Simulation summary

According to r2SCAN+rVV10, orthorhombic (H3O)2H2P2O6 [Pccn, #56] has an average net Bader charge per H atom of 0.67 e, an average net Bader charge per P atom of 3.05 e and an average net Bader charge per O atom of -1.44 e.
At the r2SCAN level, Tl2Mn2CrS6 [C2/m] shows an average net Bader charge per Tl atom of 0.63 e, an average net Bader charge per Mn atom of 1.36 e, an average net Bader charge per Cr atom of 1.41 e and an average net Bader charge per S atom of -0.90 e.
According to r2SCAN, Y3Ni4Si4 [Immm] has an average net Bader charge per Y atom of 1.65 e, an average net Bader charge per Ni atom of -0.49 e and an average net Bader charge per Si atom of -0.75 e.
According to r2SCAN, Zr6CoRh5 [Immm] has an average net Bader charge per Zr atom of 1.54 e, an average net Bader charge per Co atom of -0.96 e and an average net Bader charge per Rh atom of -1.66 e.
At the r2SCAN level, hexagonal YNi4Cu [P-6m2, #187] shows an average net Bader charge per Y atom of 1.74 e, an average net Bader charge per Ni atom of -0.36 e and an average net Bader charge per Cu atom of -0.29 e.
According to r2SCAN, CdTh(PO4)2 [P-1] has an average net Bader charge per Cd atom of 1.48 e, an average net Bader charge per Th atom of 2.94 e, an average net Bader charge per P atom of 3.87 e and an average net Bader charge per O atom of -1.52 e.
According to r2SCAN, orthorhombic Y4MgCu3 [Pmmm, #47] has an average net Bader charge per Y atom of 1.37 e, an average net Bader charge per Mg atom of -0.11 e and an average net Bader charge per Cu atom of -1.79 e.
According to r2SCAN+rVV10, orthorhombic K2SrInAs2 [Pmc2_1, #26] has an average net Bader charge per K atom of 0.72 e, an average net Bader charge per Sr atom of 1.41 e, an average net Bader charge per In atom of 0.17 e and an average net Bader charge per As atom of -1.51 e.
At the r2SCAN level, tetragonal MnCoRh6 [P4/mmm, #123] shows an average net Bader charge per Mn atom of 0.91 e, an average net Bader charge per Co atom of 0.51 e and an average net Bader charge per Rh atom of -0.24 e.
According to r2SCAN, tetragonal Ba2Pd3PtIn4 [P-4m2, #115] has an average net Bader charge per Ba atom of 1.30 e, an average net Bader charge per Pd atom of -0.90 e, an average net Bader charge per Pt atom of -1.14 e and an average net Bader charge per In atom of 0.31 e.
At the r2SCAN+rVV10 level, tetragonal CaIn2Bi2 [I4/mmm, #139] shows an average net Bader charge per Ca atom of 1.39 e, an average net Bader charge per In atom of 0.13 e and an average net Bader charge per Bi atom of -0.83 e.
According to r2SCAN+rVV10, tetragonal Ba2RhBiN [P4/mmm, #123] has an average net Bader charge per Ba atom of 1.28 e, an average net Bader charge per Rh atom of -0.11 e, an average net Bader charge per Bi atom of -1.22 e and an average net Bader charge per N atom of -1.22 e.
According to r2SCAN, CaIrSi2 [Cmcm] has an average net Bader charge per Ca atom of 1.39 e, an average net Bader charge per Ir atom of -2.28 e and an average net Bader charge per Si atom of 0.45 e.
According to r2SCAN, monoclinic Pd3Pt2Bi2 [C2/m, #12] has an average net Bader charge per Pd atom of -0.15 e, an average net Bader charge per Pt atom of -0.53 e and an average net Bader charge per Bi atom of 0.76 e.
According to r2SCAN, BaCe2CoS5 [I4/mcm] has an average net Bader charge per Ba atom of 1.53 e, an average net Bader charge per Ce atom of 1.87 e, an average net Bader charge per Co atom of 0.87 e and an average net Bader charge per S atom of -1.23 e.
At the r2SCAN level, monoclinic CaZn2Sn2 [C2/m, #12] shows an average net Bader charge per Ca atom of 1.43 e, an average net Bader charge per Zn atom of -0.09 e and an average net Bader charge per Sn atom of -0.62 e.
According to r2SCAN+U, cubic Tl4Mg3MnF12 [Im-3m, #229] has an average net Bader charge per Tl atom of 0.87 e, an average net Bader charge per Mg atom of 1.80 e, an average net Bader charge per Mn atom of 1.65 e and an average net Bader charge per F atom of -0.88 e.
According to r2SCAN+U, triclinic CrTi5(PO4)6 [P1, #1] has an average net Bader charge per Cr atom of 2.01 e, an average net Bader charge per Ti atom of 2.15 e, an average net Bader charge per P atom of 3.91 e and an average net Bader charge per O atom of -1.51 e.
According to r2SCAN, monoclinic Hf3CoGa3 [C2/m, #12] has an average net Bader charge per Hf atom of 1.45 e, an average net Bader charge per Co atom of -1.02 e and an average net Bader charge per Ga atom of -1.11 e.
At the r2SCAN+rVV10 level, monoclinic Tl3Pb2NpS6 [C2/m, #12] shows an average net Bader charge per Tl atom of 0.61 e, an average net Bader charge per Pb atom of 1.07 e, an average net Bader charge per Np atom of 2.00 e and an average net Bader charge per S atom of -1.00 e.
According to r2SCAN, hexagonal MgNi2Ge [P6_3/mmc, #194] has an average net Bader charge per Mg atom of 1.61 e, an average net Bader charge per Ni atom of -0.68 e and an average net Bader charge per Ge atom of -0.24 e.
According to r2SCAN+rVV10, orthorhombic La3PtSb [Pnma, #62] has an average net Bader charge per La atom of 1.29 e, an average net Bader charge per Pt atom of -2.13 e and an average net Bader charge per Sb atom of -1.74 e.
According to r2SCAN, ZnGaSn2 [P4/mmm] has an average net Bader charge per Zn atom of 0.04 e, an average net Bader charge per Ga atom of -0.03 e and an average net Bader charge per Sn atom of 0.00 e.
According to r2SCAN, LaNi2Zn4 [P42/mnm] has an average net Bader charge per La atom of 1.40 e, an average net Bader charge per Ni atom of -0.62 e and an average net Bader charge per Zn atom of -0.04 e.
According to r2SCAN, tetragonal MgBeH4 [I4_1/amd, #141] has an average net Bader charge per Mg atom of 1.72 e, an average net Bader charge per Be atom of 1.64 e and an average net Bader charge per H atom of -0.84 e.
At the r2SCAN level, ErRhSn [P-62m] shows an average net Bader charge per Er atom of 1.58 e, an average net Bader charge per Rh atom of -1.38 e and an average net Bader charge per Sn atom of -0.21 e.
According to r2SCAN+rVV10, rhombohedral Mg2In2S5 [R3m, #160] has an average net Bader charge per Mg atom of 1.68 e, an average net Bader charge per In atom of 1.42 e and an average net Bader charge per S atom of -1.24 e.
At the r2SCAN+rVV10 level, trigonal Ni2Al2Se5 [P-3m1, #164] shows an average net Bader charge per Ni atom of 0.70 e, an average net Bader charge per Al atom of 2.20 e and an average net Bader charge per Se atom of -1.16 e.
According to r2SCAN, tetragonal K2RaNb2O7 [I4/mmm, #139] has an average net Bader charge per K atom of 0.85 e, an average net Bader charge per Ra atom of 1.62 e, an average net Bader charge per Nb atom of 2.82 e and an average net Bader charge per O atom of -1.28 e.
At the r2SCAN level, hexagonal Ni2InAl [P6_3/mmc, #194] shows an average net Bader charge per Ni atom of -1.06 e, an average net Bader charge per In atom of 0.42 e and an average net Bader charge per Al atom of 1.69 e.
According to r2SCAN, tetragonal ScTiSb [P4/nmm, #129] has an average net Bader charge per Sc atom of 1.42 e, an average net Bader charge per Ti atom of 0.65 e and an average net Bader charge per Sb atom of -2.07 e.
At the r2SCAN level, MnAlPa2O8 [C2/m] shows an average net Bader charge per Mn atom of 1.80 e, an average net Bader charge per Al atom of 2.58 e, an average net Bader charge per Pa atom of 3.00 e and an average net Bader charge per O atom of -1.30 e.